formula, case, functional, remark, result
reaction MoO(PhEt)* → Mo(PhEt)* + O* on Mo(321) precovered with 13.2 O per nm², "1.67 nm² cell, PhEt: ethylbenzene", rev-vdW-DF2, "this method missed its lab check on clean surfaces' barriers; the layer has a lower arrangement that the search missed; the barrier may be too high, as the path starts above the reactants' lowest state", barrier height from the adsorbed reactant to the transition state 1.86 eV
the reaction Rh(C2H4)2(acac)* → Rh(C2H4)2* + acac* on Rh(111) precovered with 11.4 Al per nm², "1.57 nm² cell, acac: acetylacetonate", rev-vdW-DF2, this method missed its lab check on clean surfaces' barriers; the surface itself rearranges; it may split as it lands; the layer has a lower arrangement that the search missed; the search may have missed a lower arrangement of the layer, barrier height from the adsorbed reactant to the transition state 0.53 eV
Ir(CO)3* → Ir(CO)2* + CO* on Ir(100), -, RPBE//rev-vdW-DF2, -, barrier height from the adsorbed reactant to the transition state 0.02 eV
reaction Ru(Me-amd)2(CO)2* → Ru(CH3NC(CH3)NCH2)(Me-amd)(CO)2* + H* on Ru(0001) precovered with 5.0 H per nm², "1.59 nm² cell, Me-amd: N,N'-dimethylacetamidinate", RPBE//rev-vdW-DF2, the search may have missed a lower arrangement of the layer, barrier height from the adsorbed reactant to the transition state 0.48 eV; ETS relative to the gas-phase reactant -0.03 eV
reaction Ru(acac)2(CO)2* → Ru(CH3C(O)CC(CH3)O)(acac)(CO)2* + H* on Al-terminated RuAl(100) precovered with 1.9 CH3CH(CH2)CH3 per nm², "1.61 nm² cell, acac: acetylacetonate", rev-vdW-DF2, this method missed its lab check on clean surfaces' barriers, "barrier height from the adsorbed reactant to the transition state 1.05 eV; TS energy shift, covered minus clean surface, gas-referenced -0.11 eV"
reaction Co(Me-amd)2* → Co(Me-amd)* + Me-amd* on Si-terminated CoSi2(111) precovered with 6.1 Co per nm², "1.49 nm² cell, Me-amd: N,N'-dimethylacetamidinate", RPBE//rev-vdW-DF2, "the barrier may be too high, as the path starts above the reactants' lowest state; DFT didn't follow the whole path", barrier height from the adsorbed reactant to the transition state 0.74 eV; ETS relative to the gas-phase reactant -0.48 eV
reaction Cu(acac)2* → Cu(acac)* + acac* on Al-terminated θ-CuAl2(001) precovered with 1.6 acac per nm², "1.83 nm² cell, acac: acetylacetonate", rev-vdW-DF2, "this method missed its lab check on clean surfaces' barriers; the surface itself rearranges; the layer rearranges into a higher form than its reference, and a lower one may exist; an adsorbed state may be short-lived; it may split as it lands; the saddle has no imaginary mode on a rigid slab; the saddle is mainly another motion than the bond's breaking", barrier height from the adsorbed reactant to the transition state 0.22 eV